{"compound": "Zr₃Ir₂RhAl₃", "space_group": "P6̄2m, no. 189", "method": "DFT (LDA)", "remark": "doubtful: it includes the strain energy of another functional's geometry", "E_f [eV per atom]": -0.92}
{"compound": "MgV₄AlC₂", "space_group": "P6̄m2, no. 187", "method": "r2SCAN+D3(BJ)", "E_f [eV per atom]": -0.46}